{"formula": "unpassivated θ-TaN(0001) terminated by Ta", "case": "etch step CH3F(g) → CH3 (on 3 Ta) + F (on 3 Ta) (CH3F breaking its C-F bond), 0.89 nm² cell", "xc": "transition-state theory on r²SCAN+rVV10", "remark": "not checked against measurements; a structure isn't fully relaxed; the surface is metastable, as it has a lower form", "log10 of the rate constant (s⁻¹) from the adsorbed state at 25 °C": 6.6, "log10 of the rate constant (s⁻¹) from the adsorbed state at 250 °C": 9.6, "log10 of the rate constant (s⁻¹) from the adsorbed state at 600 °C": 11.2}
{"formula": "amorphous SiO2 surface with OSiMe3 and OH coverages of 2.1 and 2.1 nm⁻², respectively", "case": "etch step (*O)3Si(OSi(CH3)3) + HF(g) + HF(g) → (*O)3SiF + HF(g) + Si(CH3)3(OH)(g) (HF replacing OSi(CH3)3, with a second HF as the proton's relay), at the Si that starts bonded to O at 1.59, O at 1.61, O at 1.65 and O at 1.65 Å, whose 1.59 Å bond breaks, 1.45 nm² cell", "xc": "transition-state theory on r²SCAN+rVV10", "remark": "this method missed its lab check on barriers; one patch of a glass that a learned potential made; one site of one small amorphous model; the products lie above the transition state", "log10 of the rate constant in s⁻¹ for reaction from the adsorbed state at 25 °C": -0.1, "log10 of the rate constant in s⁻¹ for reaction from the adsorbed state at 250 °C": 4.9, "log10 of the rate constant in s⁻¹ for reaction from the adsorbed state at 600 °C": 7.5}